Computed values

1. WSSe (space group P-3m1, No. 164), nanosheet, 1 layer: HSE06@PBE (remark: doubtful) electron affinity 2.91 eV
2. beta-Ga2Se3(010) surface (space group Cc, No. 9), 11.7 Å film: PBEsol electron affinity 4.13 eV